Computed values

[r2SCAN] GeSb2SeTe3 in Imm2, under an applied pressure of 3 GPa: mean atomic volume = 29.2 Å³ per atom